First-principles data

When MoReS4 (P-3m1) is calculated with r²SCAN+rVV10, the DOS near E$_F$ (about ±0.4 eV) is 0.433 states/eV per atom.